Calculated properties

Within HSE06, Ca2Ir4InGe3 (space group P-4m2) is found to have a bulk elastic modulus of 143 GPa.
Within HISS, CaGa2Al (space group #62) is found to have an electronic density of states near the Fermi level (within about 0.4 eV) of 0.244 states/eV per atom.
Within PBEsol, W3Cr (space group #225) is found to have an average volume per atom of 15 A^3/atom.
Ta4TiRu7 (space group #156) was studied in PET-OMat-S (machine-learned potential), where its bulk elastic modulus equals 238 GPa.
The (111) surface plane of Sc2Ir6B (space group #225) (thickness t = 9.2 Å) was studied in r²SCAN+SOC, where its electronic density of states near the Fermi level (within about 0.2 eV) equals 0.834 states/eV per atom.
The (11-20) surface of Mn3Fe2Co2 (space group R3m) (3.6 Å film) was studied in HSE06, where its electronic density of states near the Fermi level (within about 0.2 eV) equals 0.221 states/eV per atom, its spin polarization around the Fermi energy equals 2.01 % and its largest single-site spin moment (m_max) equals 4.085 μ_B.
Within r2SCAN, Pt4CoNiCu8 (space group #10) is found to have an average volume per atom of 13 A^3/atom.
TiTa5 (space group P21/m) was studied in r2SCAN, where its electronic density of states near the Fermi level (within about 0.4 eV) equals 1.370 states/eV per atom.
Within HSE06, the (100) surface of ZrTiSn (space group I4/mmm) (5.9 Å film) (remark: doubtful) is found to have a work function φ of 4.1 eV.
La2Ni3Pd2Au2 (space group #42) was studied in HSE06, where its calculated E_gap equals 0.0 eV.
Within SevenNet-l3i5 (machine-learned potential), Ag at the Ge position (AgGe) in WGe2 (space group #139) (1 of 18 replaced) is found to have a substitution energy of 1.4 eV.
The (110) surface plane of Y3CuZn2 (space group #123) (thickness t = 9.8 Å) was studied in r²SCAN+SOC, where its work function φ equals 3.4 eV.
MgPtCuIn (space group #216) was studied in PBEsol, where its elastic tensor component C44 equals 71.60 GPa and its Poisson's ratio from the Hill-averaged bulk and shear moduli equals 0.389.
Within r2SCAN, the (010) surface plane of SrIrCuO5 (space group #15) (thickness t = 9.4 Å) is found to have a mean NN distance of 1.917 Å, a separation of the film's two opposite outermost atomic planes of 8.154 Å and a shortest interatomic distance of 1.748 Å.
Within PBEsol, the (110) surface plane of monoclinic fergusonite LuNbO4 (thickness t = 9.3 Å) is found to have a conduction band minimum below the vacuum level of 2.3 eV.
Within r2SCAN, the (100) surface plane of TbAg2Si2 (space group #139) (thickness t = 4.1 Å) is found to have a work function φ of 4.0 eV.
Within r2SCAN, SrCuGe (space group #109) is found to have an average volume per atom of 23 A^3/atom.
NbWSe4 (space group #6) was studied in LDA, where its calculated E_gap equals 0.0 eV.
Within PBEsol, the (11-20) surface plane of Co3PtCu3 (space group #160) (thickness t = 5.1 Å) is found to have an electronic density of states near the Fermi level (within about 0.2 eV) of 0.988 states/eV per atom and a largest single-site spin moment (m_max) of 1.945 μ_B.
A neutral Hf vacancy (site 2 of 4) in Hf4TaSe5Te5 (space group P3m1) (45-atom cell) was studied in r²SCAN+D3(BJ) (remark: doubtful: the cell's symmetry or starting geometry may have kept it from a lower structure), where its electronic density of states near the Fermi level (within about 0.4 eV) equals 0.266 states/eV per atom.
Within HSE06, FePt4Pd (space group #123) is found to have an electronic density of states near the Fermi level (within about 0.2 eV) of 0.550 states/eV per atom, a spin polarization around the Fermi energy of -45.29 % and a largest single-site spin moment (m_max) of 3.552 μ_B.
Within AM05, the (110) surface plane of CuPtSb (space group #216) (thickness t = 6.4 Å) (remark: doubtful) is found to have a work function φ of 4.6 eV.
Within MVS, the (101) surface plane of CsCo2S2 (space group #139) (thickness t = 10.7 Å) is found to have a magnetization M of 1.0 μB per atom.
Within LDA, a sheet of Fe2NiTe2 (space group Ibam) (2 layers) is found to have an electronic density of states near the Fermi level (within about 0.2 eV) of 1.004 states/eV per atom, a spin polarization around the Fermi energy of -25.19 % and a largest single-site spin moment (m_max) of 2.543 μ_B.